GaIrRuV [F-43m], P = 4.5 GPa by r2SCAN => density of states N(E) averaged over approximately EF ± 0.2 eV 0.660 states/eV per atom, mean carrier speed at the Fermi energy 1.829 10⁵ m/s, spin polarization around the Fermi energy 97.20 %, maximum atom-resolved spin moment 1.065 Bohr magnetons
Sc2TeS [R3m], +2% (11-20) biaxial strain, out-of-plane dimension fixed by vdW-DF (remark: doubtful: the average over energy may be far from the value at the Fermi level itself, and can even change the other way) => density of states N(E) averaged over approximately EF ± 0.2 eV 0.319 states/eV per atom
PtIrLa [P-6m2] by rSCAN => density of states N(E) averaged over approximately EF ± 0.2 eV 0.371 states/eV per atom, mean carrier speed at the Fermi energy 2.176 10⁵ m/s
Hf6CNO [P312], under uniaxial strain of -4.5% in the [1-100] direction by HSE06 => density of states N(E) averaged over approximately EF ± 0.2 eV 0.485 states/eV per atom, energy relative to the unstrained structure 29.16 meV per atom, applied uniaxial stress (σ > 0 for tension) -13.25 GPa
RuSi [P4/nmm] by PBEsol => density of states N(E) averaged over approximately EF ± 0.2 eV 0.530 states/eV per atom, mean carrier speed at the Fermi energy 3.457 10⁵ m/s, isotropic shear modulus μ (Hill approximation) 84.66 GPa, VRH Young's modulus 225.8 GPa, elastic constant C11 299.2 GPa, elastic constant C12 243.0 GPa
Sn3Si6C [Imm2], P = 1 GPa by HSE06 => density of states N(E) averaged over approximately EF ± 0.2 eV 0.091 states/eV per atom
CuScMg2 [F-43m], in the unit cell of Mg2ScPd by WC => density of states N(E) averaged over approximately EF ± 0.2 eV 0.636 states/eV per atom, mean carrier speed at the Fermi energy 3.865 10⁵ m/s
AlAuTi [P-62m] by LDA => density of states N(E) averaged over approximately EF ± 0.2 eV 0.981 states/eV per atom
In2AuSn2 [P3m1] by r2SCAN => density of states N(E) averaged over approximately EF ± 0.2 eV 0.402 states/eV per atom, direction-averaged ωp 6.967 eV, Drude ħω_p (ab-plane component) 7.000 eV, Drude ħω_p (c-axis component) 6.899 eV, product of resistivity and electron mean free path, averaged over directions 11.40 10⁻¹⁶ Ω m², basal-plane ρλ 11.47 10⁻¹⁶ Ω m²
BaSi2 [P6/mmm], (11-20) biaxial strain, ε = -3% by PBEsol => density of states N(E) averaged over approximately EF ± 0.2 eV 0.525 states/eV per atom, mean carrier speed at the Fermi energy 5.375 10⁵ m/s, mean biaxial stress (tension positive) -3.482 GPa
Zr4Sn3HfN2 [Fmmm] by PBEsol => density of states N(E) averaged over approximately EF ± 0.2 eV 0.689 states/eV per atom, isotropic shear modulus μ (Hill approximation) 52.78 GPa, VRH Young's modulus 137.6 GPa, Hill-averaged Poisson ratio 0.303, polycrystalline longitudinal elastic wave velocity vl 4.793 km s⁻¹, shear sound speed (polycrystalline) 2.548 km s⁻¹
In2ZnLaAg [I4mm] by r2SCAN => density of states N(E) averaged over approximately EF ± 0.2 eV 0.469 states/eV per atom, direction-averaged ωp 5.003 eV, Drude ħω_p (ab-plane component) 5.282 eV, Drude ħω_p (c-axis component) 4.392 eV, product of resistivity and electron mean free path, averaged over directions 14.18 10⁻¹⁶ Ω m², basal-plane ρλ 12.93 10⁻¹⁶ Ω m²
Zr2AuAl2 [P4/mbm] by N12 => density of states N(E) averaged over approximately EF ± 0.2 eV 0.367 states/eV per atom
WMoTi4C4 [Pm] by r2SCAN => density of states N(E) averaged over approximately EF ± 0.2 eV 0.273 states/eV per atom
La2O [P4/mmm] by WC => density of states N(E) averaged over approximately EF ± 0.2 eV 0.941 states/eV per atom, mean carrier speed at the Fermi energy 4.237 10⁵ m/s
RhZr2Mg [P4mm] by MS0 => density of states N(E) averaged over approximately EF ± 0.2 eV 0.493 states/eV per atom, mean carrier speed at the Fermi energy 3.923 10⁵ m/s
Cd2Pd3 [I4/mmm] by PBEsol => density of states N(E) averaged over approximately EF ± 0.2 eV 0.304 states/eV per atom
PtIn [P63/mmc] by TPSS => density of states N(E) averaged over approximately EF ± 0.2 eV 0.331 states/eV per atom, mean carrier speed at the Fermi energy 8.787 10⁵ m/s
Pt2CuIn [I4/mmm] by OFR2 => density of states N(E) averaged over approximately EF ± 0.2 eV 0.281 states/eV per atom, mean carrier speed at the Fermi energy 9.516 10⁵ m/s
Mn2AuLa [R3m] by HSE06 (remark: not the ground state) => density of states N(E) averaged over approximately EF ± 0.2 eV 0.526 states/eV per atom, spin polarization around the Fermi energy 8.64 %, maximum atom-resolved spin moment 4.525 Bohr magnetons
AlInAg2Cu2Zr2 [P-4m2], in the unit cell of Zr2Pd2Ag2InAl by optB88-vdW => density of states N(E) averaged over approximately EF ± 0.2 eV 0.379 states/eV per atom
YOs2Al2B [P4/mmm] by r2SCAN => density of states N(E) averaged over approximately EF ± 0.2 eV 0.354 states/eV per atom, isotropic shear modulus μ (Hill approximation) 105.6 GPa, VRH Young's modulus 263.1 GPa, elastic constant C11 422.9 GPa, elastic constant C12 98.98 GPa, elastic constant C13 64.67 GPa
CrFeCoSn [F-43m] by PBEsol (remark: doubtful) => density of states N(E) averaged over approximately EF ± 0.2 eV 1.428 states/eV per atom, mean carrier speed at the Fermi energy 1.154 10⁵ m/s, isotropic shear modulus μ (Hill approximation) 59.97 GPa, VRH Young's modulus 160.8 GPa, elastic constant C11 215.4 GPa, elastic constant C12 144.3 GPa
SnHgAsSb [R3m] by LDA => density of states N(E) averaged over approximately EF ± 0.2 eV 0.102 states/eV per atom
Pd2MgCa2 [Immm], (001) biaxial strain, ε = +2.4% by r2SCAN+D3(BJ)-ATM => density of states N(E) averaged over approximately EF ± 0.2 eV 0.404 states/eV per atom, energy relative to the unstrained structure 9.207 meV per atom, mean biaxial stress (tension positive) 2.721 GPa
ZrTiSi2 [C2/m] by r2SCAN => density of states N(E) averaged over approximately EF ± 0.2 eV 0.499 states/eV per atom, mean carrier speed at the Fermi energy 4.640 10⁵ m/s, direction-averaged ωp 5.163 eV, product of resistivity and electron mean free path, averaged over directions 11.41 10⁻¹⁶ Ω m²
Mn2EuP2 [P-3m1] by vdW-DF-cx+U => density of states N(E) averaged over approximately EF ± 0.2 eV 0.652 states/eV per atom, spin polarization around the Fermi energy 12.90 %, maximum atom-resolved spin moment 6.651 Bohr magnetons
GaZnHf2 [P4/mmm] by optB88-vdW => density of states N(E) averaged over approximately EF ± 0.2 eV 0.721 states/eV per atom, mean carrier speed at the Fermi energy 3.770 10⁵ m/s
orthorhombic WP2 by AM05 => density of states N(E) averaged over approximately EF ± 0.2 eV 0.179 states/eV per atom
Ca2PdNiZn [Imm2], at 10 GPa by PBEsol => density of states N(E) averaged over approximately EF ± 0.2 eV 0.448 states/eV per atom
AgMoHf2 [P4/mmm] by LDA => density of states N(E) averaged over approximately EF ± 0.2 eV 0.774 states/eV per atom, mean carrier speed at the Fermi energy 4.191 10⁵ m/s
Zr4Ti2N3 [Cm] by PBEsol => density of states N(E) averaged over approximately EF ± 0.2 eV 0.797 states/eV per atom, isotropic shear modulus μ (Hill approximation) 88.37 GPa, VRH Young's modulus 229.0 GPa, Hill-averaged Poisson ratio 0.296, polycrystalline longitudinal elastic wave velocity vl 6.867 km s⁻¹, shear sound speed (polycrystalline) 3.697 km s⁻¹